According to DFT (r2SCAN), tetragonal V6FeCo (P4/mmm) has a local magnetic moment on Fe of 1.82 μ_B and a local magnetic moment on Co of -0.60 μ_B. At the DFT (r2SCAN) level, tetragonal NiCu (I41/amd) shows a local magnetic moment on Ni of 0.53 μ_B. At the r2SCAN+rVV10 level, Pa3TeBr7 (P3m1) shows a local magnetic moment on Pa of 1.34 μ_B and a local magnetic moment on Te of -0.04 μ_B. At the r2SCAN+U+rVV10 level, monoclinic RbMnVI6 (C2) shows a local magnetic moment on Mn of 4.61 μ_B and a local magnetic moment on V of 2.02 μ_B. At the r2SCAN+U level, monoclinic Sr2LaCoMnO7 (Cm) shows a local magnetic moment on Co of 1.90 μ_B and a local magnetic moment on Mn of 2.79 μ_B. According to DFT (r2SCAN), RuRh4Pd (P4/mmm) has a local magnetic moment on Ru of -0.11 μ_B and a local magnetic moment on Pd of 0.18 μ_B. At the r2SCAN+U level, LuPu2O6 (Immm) shows a local magnetic moment on Pu of 3.33 μ_B. According to DFT (r2SCAN), cubic FeCo3 (Pm-3m) has a local magnetic moment on Fe of 2.92 μ_B and a local magnetic moment on Co of 1.90 μ_B.